Calculated properties

Within r²SCAN, AgSbTeO6 (P-31c) is found to have a highest phonon frequency of 684 cm-1, a highest longitudinal phonon frequency at gamma of 678 cm-1, a mean phonon frequency of 371 cm-1, a Debye temperature of the mean phonon frequency of 711 K, a widest phonon gap of 107 cm-1 and a zero point energy of 68.9 meV/atom. VTaO4 (C2/m, No. 12) was studied in r2SCAN+U, where its highest phonon frequency equals 974 cm-1, its highest longitudinal phonon frequency at gamma equals 965 cm-1, its mean phonon frequency equals 385 cm-1, its Debye temperature of the mean phonon frequency equals 738 K, its widest phonon gap equals 9 cm-1 and its zero point energy equals 71.6 meV/atom. Within r²SCAN, GaInZn4O7 (P63/mmc, No. 194) is found to have a highest phonon frequency of 679 cm-1, a mean phonon frequency of 333 cm-1, a Debye temperature of the mean phonon frequency of 638 K, a widest phonon gap of 0 cm-1, a zero point energy of 61.9 meV/atom and an isochoric specific heat at 298 K of 0.458 J/(g K). Within r²SCAN, Co8RuS8 (Fm-3m) is found to have a highest phonon frequency of 486 cm-1, a mean phonon frequency of 279 cm-1, a Debye temperature of the mean phonon frequency of 535 K, a widest phonon gap of 36 cm-1, a zero point energy of 51.9 meV/atom and an isochoric specific heat at 298 K of 0.435 J/(g K). Ba3Fe2O6 (I4/mmm) was studied in r2SCAN+U, where its highest phonon frequency equals 633 cm-1, its highest longitudinal phonon frequency at gamma equals 627 cm-1, its mean phonon frequency equals 263 cm-1, its Debye temperature of the mean phonon frequency equals 505 K, its widest phonon gap equals 57 cm-1 and its zero point energy equals 49.0 meV/atom. albite (AlNaSi3O8) was studied in r²SCAN, where its highest phonon frequency equals 1227 cm-1, its highest longitudinal phonon frequency at gamma equals 1227 cm-1, its mean phonon frequency equals 513 cm-1, its Debye temperature of the mean phonon frequency equals 985 K, its widest phonon gap equals 158 cm-1 and its zero point energy equals 95.5 meV/atom. Bi2RbBr7 (P-1, No. 2) was studied in r2SCAN+rVV10, where its highest phonon frequency equals 206 cm-1, its highest longitudinal phonon frequency at gamma equals 206 cm-1, its mean phonon frequency equals 84 cm-1, its Debye temperature of the mean phonon frequency equals 161 K, its widest phonon gap equals 8 cm-1 and its zero point energy equals 15.6 meV/atom. Within r²SCAN, Pd2Mn (Pnma, No. 62) is found to have a highest phonon frequency of 227 cm-1, a mean phonon frequency of 150 cm-1, a Debye temperature of the mean phonon frequency of 288 K, a widest phonon gap of 0 cm-1, a zero point energy of 27.9 meV/atom and an isochoric specific heat at 298 K of 0.267 J/(g K). Within r2SCAN+U, Cs3MnO3 (P-1) is found to have a highest phonon frequency of 608 cm-1, a highest longitudinal phonon frequency at gamma of 602 cm-1, a mean phonon frequency of 203 cm-1, a Debye temperature of the mean phonon frequency of 389 K, a widest phonon gap of 51 cm-1 and a zero point energy of 37.7 meV/atom. Within r2SCAN+rVV10, CuLaTe2 (P21/c, No. 14) is found to have a highest phonon frequency of 179 cm-1, a highest longitudinal phonon frequency at gamma of 179 cm-1, a mean phonon frequency of 104 cm-1, a Debye temperature of the mean phonon frequency of 200 K, a widest phonon gap of 0 cm-1 and a zero point energy of 19.4 meV/atom. pretulite (ScPO4) was studied in r²SCAN, where its highest phonon frequency equals 1203 cm-1, its highest longitudinal phonon frequency at gamma equals 1203 cm-1, its mean phonon frequency equals 506 cm-1, its Debye temperature of the mean phonon frequency equals 970 K, its widest phonon gap equals 295 cm-1 and its zero point energy equals 94.1 meV/atom. Ga2Te2S (Cc, No. 9) was studied in r2SCAN+rVV10, where its highest phonon frequency equals 353 cm-1, its highest longitudinal phonon frequency at gamma equals 353 cm-1, its mean phonon frequency equals 157 cm-1, its Debye temperature of the mean phonon frequency equals 301 K, its widest phonon gap equals 30 cm-1 and its zero point energy equals 29.1 meV/atom. ZnCdTeSe (I212121, No. 24) was studied in r2SCAN+rVV10, where its highest phonon frequency equals 218 cm-1, its highest longitudinal phonon frequency at gamma equals 218 cm-1, its mean phonon frequency equals 126 cm-1, its Debye temperature of the mean phonon frequency equals 241 K, its widest phonon gap equals 0 cm-1 and its zero point energy equals 23.4 meV/atom. Within r²SCAN, rhabdophane-type SmPO4 (P6422, No. 181) is found to have a highest phonon frequency of 1165 cm-1, a highest longitudinal phonon frequency at gamma of 1163 cm-1, a mean phonon frequency of 468 cm-1, a Debye temperature of the mean phonon frequency of 898 K, a widest phonon gap of 322 cm-1 and a zero point energy of 87.1 meV/atom. GdNHBr (P63mc) was studied in r2SCAN+rVV10, where its highest phonon frequency equals 3396 cm-1, its mean phonon frequency equals 545 cm-1, its Debye temperature of the mean phonon frequency equals 1046 K, its widest phonon gap equals 2712 cm-1, its zero point energy equals 101.4 meV/atom and its isochoric specific heat at 298 K equals 0.297 J/(g K). Ruddlesden-Popper Zr2Ba3S7 (P42/mnm, No. 136) was studied in r2SCAN+rVV10, where its highest phonon frequency equals 443 cm-1, its mean phonon frequency equals 166 cm-1, its Debye temperature of the mean phonon frequency equals 319 K, its widest phonon gap equals 27 cm-1, its zero point energy equals 30.9 meV/atom and its isochoric specific heat at 298 K equals 0.341 J/(g K). Rh2CaB2 (Fddd, No. 70) was studied in r²SCAN, where its highest phonon frequency equals 796 cm-1, its mean phonon frequency equals 312 cm-1, its Debye temperature of the mean phonon frequency equals 598 K, its widest phonon gap equals 89 cm-1, its zero point energy equals 58.0 meV/atom and its isochoric specific heat at 298 K equals 0.376 J/(g K). BaMgBiF (P4/nmm) was studied in r2SCAN+rVV10, where its highest phonon frequency equals 300 cm-1, its highest longitudinal phonon frequency at gamma equals 300 cm-1, its mean phonon frequency equals 146 cm-1, its Debye temperature of the mean phonon frequency equals 281 K, its widest phonon gap equals 39 cm-1 and its zero point energy equals 27.2 meV/atom. Ni5Fe (Cmmm, No. 65) was studied in r²SCAN, where its highest phonon frequency equals 301 cm-1, its mean phonon frequency equals 212 cm-1, its Debye temperature of the mean phonon frequency equals 407 K, its widest phonon gap equals 0 cm-1, its zero point energy equals 39.5 meV/atom and its isochoric specific heat at 298 K equals 0.391 J/(g K). Within r2SCAN+rVV10, YAsOSe2 (P4/nmm, No. 129) (remark: has imaginary modes; may be too low, without LO-TO splitting) is found to have a highest phonon frequency of 616 cm-1. Within r2SCAN+rVV10, HfSeS (P21/m, No. 11) is found to have a highest phonon frequency of 320 cm-1, a highest longitudinal phonon frequency at gamma of 319 cm-1, a mean phonon frequency of 177 cm-1, a Debye temperature of the mean phonon frequency of 340 K, a widest phonon gap of 0 cm-1 and a zero point energy of 33.0 meV/atom. Within r²SCAN, Zr2USr3N6 (C2/m, No. 12) is found to have a highest phonon frequency of 559 cm-1, a mean phonon frequency of 279 cm-1, a Debye temperature of the mean phonon frequency of 535 K, a widest phonon gap of 22 cm-1, a zero point energy of 51.9 meV/atom and an isochoric specific heat at 298 K of 0.329 J/(g K). Within r2SCAN+rVV10, GaCl2 (Pnna, No. 52) is found to have a highest phonon frequency of 394 cm-1, a highest longitudinal phonon frequency at gamma of 394 cm-1, a mean phonon frequency of 150 cm-1, a Debye temperature of the mean phonon frequency of 287 K, a widest phonon gap of 160 cm-1 and a zero point energy of 27.8 meV/atom. Within r²SCAN, double perovskite Ba2NaIO6 is found to have a highest phonon frequency of 736 cm-1, a highest longitudinal phonon frequency at gamma of 734 cm-1, a mean phonon frequency of 319 cm-1, a Debye temperature of the mean phonon frequency of 611 K, a widest phonon gap of 143 cm-1 and a zero point energy of 59.3 meV/atom. Within r²SCAN, InScLa2O6 (P21/c, No. 14) is found to have a highest phonon frequency of 643 cm-1, a mean phonon frequency of 298 cm-1, a Debye temperature of the mean phonon frequency of 571 K, a widest phonon gap of 62 cm-1, a zero point energy of 55.3 meV/atom and an isochoric specific heat at 298 K of 0.385 J/(g K). AlNbPd2 (P4/mmm, No. 123) was studied in r²SCAN, where its highest phonon frequency equals 375 cm-1, its mean phonon frequency equals 179 cm-1, its Debye temperature of the mean phonon frequency equals 344 K, its widest phonon gap equals 45 cm-1, its zero point energy equals 33.4 meV/atom and its isochoric specific heat at 298 K equals 0.279 J/(g K). sodalite-type Al6Cd4O12S was studied in r²SCAN, where its highest phonon frequency equals 893 cm-1, its highest longitudinal phonon frequency at gamma equals 893 cm-1, its mean phonon frequency equals 411 cm-1, its Debye temperature of the mean phonon frequency equals 789 K, its widest phonon gap equals 34 cm-1 and its zero point energy equals 76.5 meV/atom. Sr5B4TeO14 (P4/mnc, No. 128) was studied in r²SCAN, where its highest phonon frequency equals 1481 cm-1, its mean phonon frequency equals 459 cm-1, its Debye temperature of the mean phonon frequency equals 880 K, its widest phonon gap equals 232 cm-1, its zero point energy equals 85.3 meV/atom and its isochoric specific heat at 298 K equals 0.493 J/(g K). fluorite-type CoF2 was studied in r2SCAN+U, where its highest phonon frequency equals 475 cm-1, its mean phonon frequency equals 271 cm-1, its Debye temperature of the mean phonon frequency equals 521 K, its widest phonon gap equals 0 cm-1, its zero point energy equals 50.5 meV/atom and its isochoric specific heat at 298 K equals 0.660 J/(g K). When CoF2 (rutile, P42/mnm) is measured, the Debye temperature is 428.1 K (298 K, from elastic constants, from Hill average sound velocities at room temperature, resonance). BaLi2SiO4 (P63cm, No. 185) was studied in r²SCAN, where its highest phonon frequency equals 988 cm-1, its highest longitudinal phonon frequency at gamma equals 988 cm-1, its mean phonon frequency equals 418 cm-1, its Debye temperature of the mean phonon frequency equals 803 K, its widest phonon gap equals 138 cm-1 and its zero point energy equals 77.8 meV/atom. Within r²SCAN, V2Mg3O8 (R-3m, No. 166) is found to have a highest phonon frequency of 950 cm-1, a highest longitudinal phonon frequency at gamma of 950 cm-1, a mean phonon frequency of 420 cm-1, a Debye temperature of the mean phonon frequency of 807 K, a widest phonon gap of 126 cm-1 and a zero point energy of 78.2 meV/atom. ScYO3 (R-3, No. 148) was studied in r²SCAN, where its highest phonon frequency equals 676 cm-1, its highest longitudinal phonon frequency at gamma equals 676 cm-1, its mean phonon frequency equals 338 cm-1, its Debye temperature of the mean phonon frequency equals 648 K, its widest phonon gap equals 0 cm-1 and its zero point energy equals 62.8 meV/atom.